Simulation summary

When monoclinic As1 C1 Cu1 Na2 O7 (space group P2_1/m) is calculated with HSE06, the computed Eg^dir is 2.45 eV.